Simulation summary

## β-Si₃N₄(0001) surface terminated with 6.0 OH nm⁻² and 6.0 NH nm⁻², HfI4 adsorbed, 1.50 nm² surface unit cell
optB88-vdW//r2SCAN+rVV10 results
remark: not checked against measurements; includes a surface proton's move; the slab has a lower form
non-dissociative adsorption energy (negative if bound): -1.58 eV

## non-crystalline SiO₂ with 4.1 surface OH groups per square nanometer, bis(diethylamino)silane adsorbed on a full inhibitor layer of (dimethylamino)trimethylsilane (bound by SiMe3(NMe2) + H* → SiC3H9* + C2H7N; 2.8 per nm²), less one molecule per cell,, 1.45 nm² surface unit cell
r2SCAN+rVV10 results
remark: not checked against measurements; one patch of a glass that a learned potential made; the slab has a lower form
non-dissociative adsorption energy (negative if bound): -0.72 eV

## bare W(110) surface, tetrakis(dimethylamido)hafnium adsorbed on a full inhibitor layer of 1,2,4-triazole (bound by triazole → C2H3N3*; 2.7 per nm²), 1.48 nm² surface unit cell
r2SCAN+rVV10 results
remark: not checked against measurements
non-dissociative adsorption energy (negative if bound): -1.30 eV

## TiN(111), with a full layer of O in the places of the next N, and H on one O in three, MoCl5 adsorbed on a full inhibitor layer of trimethoxy(propyl)silane (bound by Si(nPr)(OMe)3 + H* → SiC5H13O2* + CH4O; 1.8 per nm²), 1.62 nm² cell
r2SCAN+rVV10 results
remark: not checked against measurements; the adsorbed precursor is ionized, so this holds only at about one per cell
non-dissociative adsorption energy (negative if bound): -2.08 eV

## bare Ru(0001) surface, trimethylaluminium adsorbed on a full inhibitor layer of (dimethylamino)trimethylsilane (bound by SiMe3(NMe2) → SiC5H14N* + ½ H2; 1.9 per nm²), less one molecule per cell,, 1.57 nm² surface unit cell
rev-vdW-DF2//r2SCAN+rVV10 results
remark: not checked against measurements
non-dissociative adsorption energy (negative if bound): -1.54 eV